{"formula": "SiGe cluster model Ge(SiH3)2F-H undergoing Ge-H oxidation by aqueous HO2⁻", "case": "extra explicit H2O: 3, etchant: 1 mol/L, reaction type: multistep oxidation", "xc": "r²SCAN-D4/SMD//B3LYP-D4", "remark": "this method missed its lab check; the change with temperature is unreliable; ωB97M-V's barriers for Ge and SiGe are far above those from measured etch rates", "log₁₀(k_TST/s⁻¹) per bond (80 °C, [etchant] = 1 M)": 2.2}